Task: estimate the CHGNet 0.3.0 (machine-learned potential) result for a (110)-oriented surface of V2CB [#123] (8.4 Å film).
Answer: surface energy σ 1.36 J/m²